Relaxed structures from a DFT study of interstitial H in a stack of monoclinic HfO2(010) between TiN(001) electrodes with 3.7 more O per nm²

They can include metastable forms and reference structures, such as a clean host or a free molecule. Learned potentials proposed many of the starting structures, and made any amorphous part.

A periodic cell (HHf56N60O120Ti60), relaxed in r2SCAN:
297
Lattice="10.59 0 0 3.6134 10.0883 0 -0.6001 1.0899 30.2853" pbc="T T T"
N 4.67 1.219 0.091
N 11.138 2.072 0.118
N 7.022 2.886 0.099
N 2.927 3.758 0.066
N 9.387 4.548 0.126
N 11.79 6.21 0.096
N 7.655 7.095 0.102
N 3.525 7.964 0.087
N 10.009 8.752 0.132
N 5.918 9.669 0.07
N 5.3 5.44 0.169
Ti 8.768 0.362 2.141
N 6.72 0.791 2.118
N 2.603 1.645 2.127
N 9.083 2.465 2.13
N 4.969 3.312 2.125
N 11.454 4.152 2.135
N 3.234 5.847 2.135
N 9.706 6.659 2.129
N 5.597 7.542 2.117
N 12.066 8.348 2.123
N 7.964 9.203 2.145
N 3.845 10.051 2.113
Ti 4.672 1.199 2.174
Ti 11.135 2.067 2.157
Ti 7.02 2.901 2.186
Ti 2.914 3.744 2.18
Ti 9.394 4.557 2.188
N 7.338 4.993 2.157
Ti 5.295 5.429 2.206
Ti 11.765 6.24 2.192
Ti 7.649 7.102 2.199
Ti 3.541 7.955 2.183
Ti 10.005 8.767 2.186
Ti 5.909 9.647 2.173
Ti 5.593 7.537 4.245
Ti 12.065 8.37 4.25
N 8.77 0.372 4.271
Ti 6.72 0.786 4.274
N 4.657 1.215 4.275
Ti 2.594 1.644 4.282
N 11.135 2.058 4.284
Ti 9.085 2.461 4.277
N 7.025 2.89 4.282
Ti 4.966 3.308 4.253
N 2.913 3.741 4.274
Ti 11.454 4.147 4.308
N 9.393 4.568 4.28
Ti 7.335 4.981 4.308
N 5.282 5.42 4.279
Ti 3.229 5.848 4.284
N 11.759 6.259 4.275
Ti 9.699 6.67 4.271
N 7.646 7.097 4.269
N 3.535 7.95 4.271
N 10.015 8.776 4.278
Ti 7.963 9.209 4.299
N 5.903 9.628 4.269
Ti 3.842 10.058 4.281
Ti 5.281 5.415 6.349
Ti 7.633 7.088 6.342
Ti 8.769 0.362 6.394
N 6.71 0.783 6.426
Ti 4.641 1.231 6.375
N 2.594 1.64 6.435
Ti 0.546 2.07 6.418
N 9.08 2.468 6.439
Ti 7.016 2.87 6.379
N 4.965 3.314 6.408
Ti 2.925 3.749 6.366
N 11.452 4.17 6.429
Ti 9.386 4.567 6.369
N 7.331 4.976 6.432
N 3.223 5.859 6.421
Ti 11.753 6.277 6.359
N 9.695 6.671 6.419
N 5.592 7.524 6.396
Ti 3.538 7.963 6.36
N 12.064 8.365 6.423
Ti 10.012 8.771 6.372
N 7.959 9.205 6.425
Ti 5.909 9.617 6.363
N 3.846 10.055 6.422
N 8.765 0.357 8.431
N 2.923 3.768 8.421
N 5.274 5.424 8.444
N 7.632 7.075 8.386
N 3.547 7.973 8.433
N 5.907 9.632 8.449
N 4.643 1.21 8.458
N 7.006 2.845 8.5
Ti 11.489 4.264 8.548
N 9.401 4.559 8.465
N 11.73 6.306 8.456
N 10 8.755 8.507
Ti 6.728 0.807 8.565
Ti 2.579 1.603 8.557
N 0.552 2.098 8.639
Ti 9.117 2.49 8.586
Ti 7.299 4.927 8.564
Ti 3.267 5.927 8.554
Ti 9.636 6.627 8.557
Ti 5.691 7.5 8.63
Ti 7.967 9.24 8.553
Ti 3.827 9.977 8.561
Ti 4.88 3.328 8.659
Ti 11.989 8.338 8.669
O 5.806 7.565 10.447
O 4.874 3.27 10.469
O 11.777 4.309 10.518
O 7.315 4.574 10.48
O 3.226 6.341 10.452
O 9.285 6.66 10.482
O 8.148 9.303 10.515
O 3.625 9.883 10.542
O 6.949 0.778 10.584
O 2.383 1.542 10.621
O 9.178 2.248 10.573
O 11.79 8.534 10.607
Hf 0.603 2.461 11.109
Hf 6.536 2.716 11.337
Hf 4.201 8.019 11.434
Hf 9.819 8.407 11.361
Hf 12.422 10.422 11.604
Hf 7.139 10.499 11.89
Hf 2.594 5.192 11.967
Hf 8.094 5.645 11.966
O 5.162 1.483 12.475
O 10.418 1.424 12.655
O 4.146 6.513 12.768
O 5.636 9.135 12.753
O 1.202 3.812 12.936
O 6.564 4.076 12.933
O 9.131 4.234 12.947
O 9.593 6.806 12.864
O 2.975 9.045 12.946
O 10.989 9.23 12.937
O 7.733 1.667 13.011
O 3.799 4.055 13.1
O 8.355 9.136 13.059
O 12.192 6.426 13.198
O 6.875 6.593 13.21
O 2.582 1.398 13.42
Hf 10.636 5.226 13.94
Hf 5.255 5.374 13.988
Hf 4.446 10.435 14.005
Hf 9.721 10.528 13.985
H 9.944 7.318 14.17
Hf 7.903 3.214 14.423
Hf 7.013 8.224 14.439
Hf 12.368 8.223 14.394
Hf 2.611 3.117 14.503
O 10.532 7.186 15.023
O 6.197 2.132 15.119
O 0.88 2.054 15.194
O 5.328 7.126 15.155
O 9.34 4.521 15.476
O 1.363 4.553 15.536
O 3.172 9.557 15.471
O 8.481 9.64 15.521
O 11.131 9.569 15.547
O 4.046 4.54 15.563
O 6.7 4.567 15.556
O 5.824 9.573 15.553
O 8.81 2.068 15.865
O 2.615 7.121 15.886
O 7.985 7.165 15.874
O 3.542 2.093 15.974
Hf 10.526 3.132 16.606
Hf 5.263 3.158 16.627
Hf 4.386 8.181 16.597
Hf 9.659 8.275 16.65
Hf 2.649 5.409 17.042
Hf 7.95 5.444 17.026
Hf 7.096 10.461 17.048
Hf 12.387 10.463 17.039
O 5.224 1.42 17.729
O 10.486 1.425 17.729
O 4.35 6.477 17.727
O 9.699 6.49 17.663
O 1.217 4.03 18.065
O 6.518 4.045 18.084
O 9.154 4.052 18.142
O 3.007 9.067 18.142
O 5.658 9.07 18.072
O 8.318 9.06 18.144
O 10.959 9.095 18.087
O 3.871 4.024 18.172
O 2.562 1.424 18.529
O 7.865 1.448 18.51
O 1.728 6.471 18.523
O 7.022 6.487 18.498
Hf 5.288 5.416 19.202
Hf 10.585 5.426 19.189
Hf 4.443 10.458 19.198
Hf 9.752 10.486 19.222
Hf 2.578 3.161 19.634
Hf 7.885 3.18 19.636
Hf 7.03 8.205 19.634
Hf 12.334 8.2 19.639
O 0.85 2.099 20.313
O 6.155 2.122 20.311
O 5.316 7.14 20.317
O 10.593 7.153 20.296
O 1.352 4.546 20.746
O 4.006 4.561 20.673
O 9.307 4.559 20.666
O 3.171 9.588 20.664
O 5.807 9.585 20.74
O 8.454 9.601 20.65
O 6.656 4.559 20.752
O 11.11 9.595 20.75
O 3.49 2.113 21.101
O 8.817 2.108 21.086
O 2.667 7.136 21.096
O 7.964 7.148 21.087
Hf 5.212 3.178 21.793
Hf 10.516 3.161 21.79
Hf 4.372 8.195 21.788
Hf 9.671 8.211 21.791
Hf 2.615 5.412 22.239
Hf 7.918 5.453 22.24
Hf 7.064 10.47 22.215
Hf 12.381 10.485 22.229
O 5.161 1.456 22.883
O -0.106 1.463 22.959
O 4.316 6.488 22.957
O 9.62 6.514 22.952
O 1.195 4.014 23.29
O 3.83 4.009 23.308
O 6.482 4.06 23.289
O 9.149 4.068 23.33
O 2.991 9.086 23.301
O 5.629 9.06 23.264
O 8.279 9.086 23.261
O 10.953 9.077 23.271
O 7.827 1.498 23.616
O 1.629 6.506 23.616
O 2.511 1.404 23.707
O 6.956 6.509 23.661
Hf 9.745 10.489 24.326
Hf 5.275 5.421 24.385
Hf 10.589 5.419 24.39
Hf 4.412 10.398 24.394
Hf 2.604 3.099 24.831
Hf 7.89 3.203 24.81
Hf 7.074 8.247 24.835
Hf 12.338 8.204 24.823
O 6.189 2.099 25.46
O 5.454 7.027 25.636
O 10.725 7.147 25.633
O 8.548 9.554 25.726
O 0.993 1.844 25.823
O 3.981 4.472 25.78
O 3.211 9.349 25.817
O 1.339 4.366 25.896
O 9.359 4.575 25.867
O 5.777 9.539 25.882
O 11.157 9.756 25.88
O 2.738 6.816 26.011
O 8.181 7.106 26.05
O 8.918 2.109 26.133
O 6.692 4.481 26.077
O 3.575 2.043 26.344
Hf 9.756 8.404 26.843
Hf 5.205 3.117 26.941
Hf 4.227 7.987 26.861
Hf 10.495 3.185 27.201
Hf 2.531 5.247 27.409
Hf 8.119 5.588 27.359
Hf 5.843 10.896 27.456
Hf 8.084 1.013 27.605
O 6.356 1.976 28.215
O 11.168 5.075 28.225
O 10.046 1.26 28.253
O 1.737 2.685 28.262
O 8.723 3.763 28.29
O 4.167 4.306 28.316
O 11.134 9.286 28.32
O 6.527 6.039 28.388
O 3.064 6.961 28.381
O 9.109 7.26 28.373
O 5.017 9.065 28.351
O 7.481 10.34 28.369
Ti 10.94 5.268 30.135
N 8.158 1.43 30.241
Ti 6.636 6.109 30.194
Ti 7.455 10.279 30.175
Ti 3.188 11.12 30.224
Ti 6.147 1.917 30.269
Ti 1.978 2.699 30.257
Ti 8.505 3.635 30.259
Ti 4.355 4.364 30.27
Ti 2.692 6.984 30.27
Ti 9.066 7.673 30.261
Ti 5.03 8.691 30.258
Ti 11.425 9.353 30.276

A periodic cell (HHf56N60O120Ti60), relaxed in r2SCAN:
297
Lattice="10.59 0 0 3.6134 10.0883 0 -0.6001 1.0899 30.2853" pbc="T T T"
N 4.67 1.221 0.09
N 11.137 2.074 0.115
N 7.021 2.888 0.097
N 2.926 3.761 0.059
N 9.384 4.549 0.12
N 11.789 6.212 0.094
N 7.654 7.096 0.1
N 3.524 7.965 0.085
N 10.007 8.754 0.129
N 5.917 9.672 0.062
N 5.3 5.442 0.168
Ti 8.766 0.364 2.137
N 6.718 0.794 2.115
N 2.601 1.649 2.124
N 9.081 2.468 2.127
N 4.967 3.315 2.123
N 11.452 4.155 2.131
N 3.232 5.85 2.133
N 9.704 6.663 2.126
N 5.595 7.545 2.116
N 12.064 8.351 2.121
N 7.962 9.207 2.141
N 3.844 10.054 2.111
Ti 4.671 1.202 2.172
Ti 11.133 2.07 2.154
Ti 7.018 2.904 2.184
Ti 2.913 3.748 2.178
Ti 9.39 4.56 2.186
N 7.336 4.997 2.154
Ti 5.294 5.432 2.205
Ti 11.762 6.243 2.19
Ti 7.647 7.105 2.197
Ti 3.539 7.957 2.181
Ti 10.003 8.771 2.184
Ti 5.908 9.651 2.171
Ti 5.591 7.542 4.241
Ti 12.063 8.375 4.245
N 8.767 0.377 4.268
Ti 6.717 0.791 4.271
N 4.655 1.22 4.273
Ti 2.592 1.649 4.278
N 11.132 2.063 4.28
Ti 9.082 2.466 4.272
N 7.022 2.895 4.28
Ti 4.963 3.313 4.252
N 2.911 3.747 4.271
Ti 11.451 4.153 4.304
N 9.39 4.573 4.277
Ti 7.332 4.986 4.306
N 5.279 5.426 4.277
Ti 3.227 5.853 4.281
N 11.757 6.264 4.272
Ti 9.696 6.675 4.266
N 7.644 7.103 4.267
N 3.533 7.955 4.269
N 10.012 8.781 4.275
Ti 7.96 9.215 4.295
N 5.9 9.634 4.267
Ti 3.84 10.062 4.278
Ti 5.275 5.424 6.347
Ti 7.629 7.097 6.34
Ti 8.766 0.369 6.391
N 6.707 0.79 6.423
Ti 4.638 1.237 6.374
N 2.591 1.647 6.432
Ti 0.543 2.076 6.414
N 9.077 2.475 6.436
Ti 7.014 2.877 6.378
N 4.962 3.322 6.405
Ti 2.92 3.757 6.362
N 11.448 4.177 6.426
Ti 9.384 4.572 6.365
N 7.327 4.983 6.429
N 3.219 5.866 6.42
Ti 11.751 6.284 6.356
N 9.691 6.678 6.413
N 5.587 7.532 6.393
Ti 3.534 7.969 6.36
N 12.061 8.372 6.418
Ti 10.009 8.78 6.368
N 7.955 9.213 6.422
Ti 5.905 9.624 6.361
N 3.842 10.061 6.42
N 8.763 0.366 8.431
N 2.916 3.776 8.419
N 5.27 5.434 8.443
N 7.624 7.086 8.38
N 3.541 7.98 8.431
N 5.903 9.641 8.449
N 4.639 1.219 8.457
N 7.004 2.854 8.497
Ti 11.486 4.267 8.546
N 9.399 4.566 8.459
N 11.725 6.315 8.452
N 9.997 8.766 8.492
Ti 6.729 0.818 8.568
Ti 2.568 1.615 8.558
N 0.548 2.103 8.62
Ti 9.123 2.498 8.591
Ti 7.296 4.935 8.558
Ti 3.26 5.937 8.562
Ti 9.635 6.636 8.554
Ti 5.686 7.508 8.634
Ti 7.964 9.25 8.556
Ti 3.822 9.986 8.562
Ti 4.873 3.337 8.651
Ti 11.982 8.346 8.677
O 5.792 7.578 10.447
O 4.866 3.292 10.459
O 11.773 4.329 10.521
O 7.323 4.577 10.475
O 3.21 6.35 10.457
O 9.27 6.668 10.453
O 8.146 9.311 10.512
O 3.611 9.878 10.546
O 6.959 0.808 10.575
O 2.358 1.561 10.621
O 9.204 2.269 10.581
O 11.774 8.539 10.606
Hf 0.603 2.502 11.167
Hf 6.527 2.738 11.321
Hf 4.186 8.026 11.442
Hf 9.807 8.394 11.39
Hf 12.421 10.425 11.612
Hf 7.119 10.508 11.878
Hf 2.557 5.215 11.984
Hf 8.107 5.654 11.96
O 5.141 1.504 12.447
O 10.396 1.433 12.68
O 4.141 6.52 12.772
O 9.603 6.816 12.822
O 5.633 9.141 12.755
O 6.548 4.079 12.93
O 10.991 9.256 12.929
O 7.723 1.692 12.999
O 1.16 3.883 12.968
O 9.112 4.284 13.012
O 2.97 9.048 12.964
O 8.35 9.154 13.041
O 3.77 4.067 13.093
O 12.194 6.485 13.212
O 6.874 6.598 13.191
O 2.545 1.426 13.395
Hf 9.717 10.563 13.935
Hf 5.246 5.374 13.969
Hf 10.577 5.427 13.989
Hf 4.434 10.424 14.005
Hf 7.913 3.226 14.413
Hf 7.033 8.212 14.425
Hf 12.331 8.21 14.438
Hf 2.57 3.141 14.495
O 6.191 2.147 15.1
O 0.872 2.047 15.206
O 5.371 7.113 15.159
O 10.695 7.124 15.264
O 6.696 4.572 15.548
O 9.336 4.562 15.536
O 3.166 9.562 15.493
O 5.83 9.566 15.545
O 11.114 9.642 15.515
O 8.469 9.68 15.484
O 4.053 4.534 15.553
O 1.365 4.562 15.585
O 8.812 2.094 15.876
O 2.715 7.11 15.879
O 8.016 7.177 15.884
O 3.521 2.1 15.973
Hf 9.681 8.384 16.529
Hf 5.255 3.143 16.609
Hf 10.54 3.137 16.604
Hf 4.412 8.172 16.585
H 10.399 6.201 16.823
Hf 2.692 5.403 17.043
Hf 7.906 5.412 16.998
Hf 7.09 10.461 17.041
Hf 12.408 10.474 17.035
O 9.82 6.447 17.577
O 5.232 1.405 17.711
O 10.49 1.433 17.745
O 4.402 6.468 17.735
O 10.974 9.095 18.044
O 1.229 4.008 18.093
O 6.525 4.037 18.068
O 8.337 9.047 18.126
O 3.021 9.066 18.149
O 5.675 9.069 18.078
O 3.888 4.015 18.177
O 9.161 4.096 18.176
O 2.575 1.414 18.537
O 7.872 1.446 18.512
O 1.74 6.451 18.519
O 7.097 6.474 18.515
Hf 5.312 5.405 19.214
Hf 4.449 10.449 19.205
Hf 9.761 10.471 19.206
Hf 10.641 5.349 19.288
Hf 2.601 3.142 19.634
Hf 7.896 3.165 19.643
Hf 7.049 8.207 19.628
Hf 12.343 8.187 19.619
O 0.862 2.094 20.325
O 6.155 2.113 20.299
O 5.332 7.133 20.312
O 10.57 7.139 20.251
O 8.462 9.592 20.64
O 9.327 4.533 20.705
O 4.022 4.551 20.672
O 3.178 9.577 20.668
O 5.814 9.579 20.743
O 11.116 9.571 20.734
O 1.366 4.538 20.754
O 6.677 4.546 20.751
O 3.499 2.102 21.109
O 8.82 2.087 21.092
O 2.665 7.125 21.091
O 7.964 7.143 21.099
Hf 10.524 3.123 21.823
Hf 5.224 3.163 21.797
Hf 4.382 8.184 21.786
Hf 9.674 8.199 21.788
Hf 7.071 10.457 22.221
Hf 12.382 10.458 22.231
Hf 2.636 5.408 22.255
Hf 7.927 5.446 22.251
O 5.173 1.44 22.878
O 9.64 6.498 22.94
O -0.106 1.438 22.97
O 4.33 6.475 22.954
O 1.207 4.001 23.291
O 3.843 3.996 23.311
O 6.493 4.049 23.286
O 9.159 4.055 23.345
O 5.637 9.045 23.265
O 2.999 9.066 23.305
O 8.29 9.071 23.257
O 10.961 9.065 23.261
O 7.836 1.485 23.616
O 1.641 6.493 23.622
O 2.516 1.392 23.707
O 6.969 6.495 23.672
Hf 9.756 10.478 24.329
Hf 5.287 5.404 24.395
Hf 10.597 5.405 24.399
Hf 4.422 10.377 24.407
Hf 2.609 3.086 24.84
Hf 7.894 3.192 24.819
Hf 7.081 8.239 24.841
Hf 12.345 8.192 24.832
O 6.187 2.093 25.454
O 5.455 7.02 25.632
O 10.724 7.139 25.628
O 8.553 9.547 25.724
O 0.995 1.835 25.822
O 3.981 4.464 25.779
O 3.22 9.334 25.823
O 1.34 4.358 25.896
O 9.36 4.569 25.872
O 5.786 9.532 25.887
O 11.164 9.745 25.876
O 2.733 6.805 26.02
O 8.92 2.098 26.137
O 6.691 4.475 26.073
O 8.183 7.099 26.055
O 3.574 2.034 26.348
Hf 9.762 8.399 26.844
Hf 5.203 3.108 26.943
Hf 4.23 7.968 26.87
Hf 10.495 3.182 27.207
Hf 2.525 5.231 27.425
Hf 8.127 5.586 27.372
Hf 5.829 10.89 27.468
Hf 8.091 1.015 27.623
O 6.356 1.972 28.213
O 11.157 5.075 28.223
O 10.063 1.259 28.252
O 1.745 2.699 28.256
O 8.718 3.75 28.288
O 4.174 4.301 28.315
O 11.133 9.286 28.317
O 6.527 6.04 28.383
O 3.065 6.95 28.383
O 9.111 7.261 28.373
O 5.013 9.058 28.352
O 7.474 10.34 28.368
Ti 10.936 5.27 30.141
N 8.158 1.429 30.231
Ti 6.635 6.111 30.192
Ti 7.452 10.282 30.175
Ti 3.191 11.121 30.229
Ti 6.144 1.917 30.269
Ti 1.978 2.704 30.259
Ti 8.502 3.634 30.262
Ti 4.356 4.365 30.272
Ti 2.69 6.984 30.273
Ti 9.063 7.677 30.264
Ti 5.028 8.691 30.262
Ti 11.425 9.353 30.28

A periodic cell (HHf56N60O120Ti60), relaxed in r2SCAN:
297
Lattice="10.59 0 0 3.6134 10.0883 0 -0.6001 1.0899 30.2853" pbc="T T T"
N 4.667 1.222 0.089
N 11.135 2.075 0.113
N 7.018 2.891 0.096
N 2.924 3.763 0.059
N 9.382 4.551 0.12
N 11.787 6.213 0.092
N 7.652 7.098 0.099
N 3.521 7.967 0.083
N 10.005 8.756 0.129
N 5.914 9.673 0.065
N 5.297 5.444 0.166
Ti 8.764 0.366 2.138
N 6.716 0.795 2.115
N 2.599 1.65 2.122
N 9.078 2.47 2.125
N 4.965 3.317 2.122
N 11.45 4.157 2.129
N 3.229 5.852 2.131
N 9.702 6.664 2.124
N 5.592 7.547 2.114
N 12.062 8.353 2.12
N 7.959 9.208 2.141
N 3.842 10.055 2.11
Ti 4.668 1.204 2.171
Ti 11.131 2.072 2.153
Ti 7.016 2.906 2.182
Ti 2.91 3.75 2.176
Ti 9.388 4.561 2.184
N 7.333 4.998 2.153
Ti 5.291 5.434 2.202
Ti 11.76 6.244 2.188
Ti 7.644 7.106 2.195
Ti 3.536 7.959 2.18
Ti 10.001 8.772 2.183
Ti 5.905 9.652 2.17
Ti 4.96 3.315 4.249
Ti 5.588 7.543 4.239
Ti 12.06 8.376 4.245
N 8.764 0.378 4.268
Ti 6.714 0.792 4.269
N 4.652 1.221 4.271
Ti 2.589 1.65 4.275
N 11.13 2.064 4.278
Ti 9.08 2.467 4.269
N 7.02 2.896 4.277
N 2.908 3.748 4.269
Ti 11.448 4.154 4.303
N 9.387 4.574 4.274
Ti 7.329 4.987 4.306
N 5.276 5.427 4.275
Ti 3.224 5.854 4.28
N 11.754 6.265 4.27
Ti 9.693 6.676 4.264
N 7.641 7.104 4.265
N 3.53 7.956 4.268
N 10.009 8.782 4.274
Ti 7.957 9.216 4.296
N 5.897 9.635 4.266
Ti 3.837 10.063 4.277
Ti 5.271 5.424 6.346
Ti 7.623 7.097 6.338
Ti 8.765 0.371 6.391
N 6.705 0.79 6.421
Ti 4.634 1.241 6.371
N 2.588 1.647 6.431
Ti 0.54 2.076 6.41
N 9.075 2.475 6.434
Ti 7.011 2.876 6.373
N 4.958 3.322 6.403
Ti 2.918 3.757 6.36
N 11.446 4.178 6.423
Ti 9.382 4.571 6.362
N 7.324 4.983 6.425
N 3.216 5.866 6.418
Ti 11.749 6.286 6.353
N 9.687 6.679 6.41
N 5.584 7.532 6.393
Ti 3.533 7.97 6.359
N 12.058 8.374 6.418
Ti 10.007 8.781 6.367
N 7.952 9.214 6.419
Ti 5.899 9.625 6.361
N 3.84 10.061 6.42
N 8.76 0.368 8.432
N 2.913 3.775 8.417
N 5.265 5.433 8.443
N 11.723 6.316 8.449
N 7.617 7.087 8.373
N 3.539 7.979 8.428
N 4.635 1.221 8.453
N 7.002 2.852 8.486
Ti 11.482 4.268 8.54
N 9.395 4.565 8.459
Ti 7.29 4.928 8.546
Ti 9.631 6.636 8.543
N 9.994 8.767 8.496
Ti 7.959 9.253 8.537
N 5.899 9.64 8.452
Ti 6.727 0.822 8.563
Ti 2.562 1.618 8.558
N 0.547 2.104 8.608
Ti 9.124 2.497 8.592
Ti 3.258 5.939 8.558
Ti 5.684 7.507 8.638
Ti 3.821 9.985 8.566
Ti 4.868 3.334 8.653
Ti 11.98 8.347 8.669
O 9.249 6.684 10.433
O 4.85 3.272 10.463
O 11.775 4.342 10.508
O 7.292 4.561 10.467
O 3.218 6.355 10.46
O 5.798 7.57 10.458
O 8.138 9.32 10.505
O 3.611 9.872 10.549
O 6.95 0.804 10.582
O 2.349 1.568 10.63
O 9.215 2.266 10.582
O 11.777 8.544 10.604
Hf 0.606 2.525 11.188
Hf 6.502 2.726 11.351
Hf 9.809 8.417 11.358
Hf 4.192 8.028 11.458
Hf 12.422 10.435 11.608
Hf 8.053 5.682 11.918
Hf 7.123 10.498 11.869
Hf 2.559 5.214 11.974
O 5.131 1.494 12.478
O 10.393 1.449 12.701
O 4.135 6.527 12.797
O 9.57 6.835 12.776
O 5.617 9.155 12.765
O 1.157 3.875 12.944
O 6.527 4.079 12.942
O 10.983 9.251 12.928
O 7.719 1.687 13.002
O 9.063 4.302 12.958
O 2.968 9.069 12.968
O 8.335 9.157 13.045
O 3.781 4.079 13.094
O 12.187 6.477 13.201
O 6.861 6.613 13.196
O 2.545 1.417 13.392
Hf 10.496 5.453 13.918
Hf 5.264 5.387 13.995
Hf 4.431 10.44 14.014
Hf 9.711 10.526 13.979
Hf 7.919 3.223 14.411
Hf 7.046 8.223 14.446
Hf 12.315 8.237 14.423
Hf 2.643 3.094 14.47
H 2.01 5.585 15.008
O 6.205 2.134 15.108
O 0.906 2.159 15.22
O 5.387 7.119 15.191
O 10.684 7.129 15.178
O 1.548 4.798 15.39
O 9.406 4.513 15.499
O 3.176 9.571 15.5
O 5.832 9.588 15.546
O 8.491 9.616 15.517
O 11.126 9.61 15.536
O 4.096 4.535 15.58
O 6.742 4.561 15.557
O 2.725 7.091 15.85
O 8.793 2.055 15.88
O 8.02 7.131 15.857
O 3.571 2.083 15.95
Hf 5.296 3.148 16.616
Hf 4.416 8.191 16.588
Hf 9.709 8.206 16.58
Hf 10.464 3.072 16.66
Hf 7.965 5.437 17.044
Hf 2.741 5.435 17.148
Hf 12.371 10.429 17.054
Hf 7.124 10.451 17.05
O 5.23 1.423 17.735
O 9.674 6.483 17.725
O 10.459 1.401 17.759
O 4.378 6.502 17.784
O 1.24 4.046 17.977
O 6.537 4.039 18.088
O 5.676 9.067 18.074
O 10.972 9.07 18.075
O 3.902 4.023 18.203
O 9.16 4.029 18.165
O 3.02 9.049 18.152
O 8.327 9.062 18.154
O 2.556 1.425 18.51
O 7.86 1.432 18.515
O 1.737 6.476 18.538
O 7.027 6.483 18.501
Hf 5.328 5.403 19.238
Hf 10.595 5.421 19.195
Hf 4.459 10.432 19.211
Hf 9.752 10.458 19.21
Hf 2.594 3.134 19.644
Hf 7.055 8.203 19.635
Hf 7.887 3.154 19.65
Hf 12.343 8.205 19.656
O 0.858 2.091 20.304
O 6.157 2.104 20.317
O 5.347 7.127 20.346
O 10.616 7.135 20.317
O 1.372 4.528 20.727
O 4.023 4.549 20.691
O 9.322 4.548 20.674
O 3.183 9.579 20.674
O 5.819 9.581 20.738
O 8.466 9.591 20.663
O 6.673 4.543 20.76
O 11.12 9.587 20.751
O 3.499 2.096 21.099
O 8.829 2.092 21.09
O 2.685 7.124 21.095
O 7.987 7.134 21.084
Hf 5.223 3.162 21.803
Hf 10.526 3.152 21.792
Hf 4.385 8.181 21.797
Hf 9.683 8.201 21.798
Hf 2.626 5.402 22.241
Hf 7.932 5.448 22.249
Hf 7.074 10.454 22.226
Hf 12.389 10.476 22.24
O 5.162 1.446 22.894
O -0.099 1.455 22.961
O 4.318 6.478 22.968
O 9.624 6.508 22.965
O 1.204 4.009 23.28
O 3.838 3.997 23.312
O 6.491 4.052 23.292
O 9.16 4.058 23.332
O 3.001 9.078 23.306
O 5.639 9.052 23.265
O 8.288 9.074 23.268
O 10.963 9.071 23.273
O 7.831 1.494 23.616
O 1.636 6.499 23.613
O 2.515 1.397 23.706
O 6.96 6.503 23.66
Hf 9.755 10.48 24.334
Hf 5.283 5.41 24.392
Hf 10.599 5.41 24.395
Hf 4.42 10.39 24.399
Hf 2.61 3.091 24.835
Hf 7.897 3.199 24.816
Hf 7.082 8.239 24.842
Hf 12.348 8.193 24.828
O 6.199 2.091 25.467
O 5.462 7.02 25.637
O 10.734 7.138 25.635
O 8.556 9.547 25.732
O 0.997 1.838 25.823
O 3.983 4.466 25.78
O 3.221 9.339 25.82
O 1.342 4.36 25.893
O 9.361 4.57 25.867
O 5.786 9.535 25.883
O 11.167 9.748 25.879
O 2.743 6.806 26.012
O 8.19 7.097 26.049
O 8.925 2.101 26.131
O 6.694 4.477 26.076
O 3.578 2.037 26.343
Hf 9.766 8.397 26.845
Hf 5.205 3.112 26.943
Hf 4.233 7.975 26.865
Hf 10.496 3.182 27.203
Hf 2.529 5.237 27.416
Hf 8.125 5.586 27.367
Hf 5.836 10.892 27.46
Hf 8.085 1.016 27.609
O 6.355 1.976 28.216
O 11.16 5.076 28.22
O 10.051 1.261 28.251
O 1.741 2.694 28.256
O 8.719 3.754 28.286
O 4.17 4.304 28.315
O 11.131 9.289 28.319
O 6.526 6.044 28.381
O 3.064 6.956 28.38
O 9.108 7.261 28.373
O 5.014 9.064 28.35
O 7.477 10.343 28.368
Ti 10.935 5.272 30.134
N 8.155 1.432 30.238
Ti 6.632 6.113 30.189
Ti 7.451 10.284 30.174
Ti 3.186 11.123 30.225
Ti 6.143 1.919 30.269
Ti 1.975 2.704 30.257
Ti 8.501 3.637 30.26
Ti 4.353 4.367 30.27
Ti 2.688 6.987 30.269
Ti 9.061 7.679 30.263
Ti 5.026 8.694 30.26
Ti 11.423 9.357 30.277
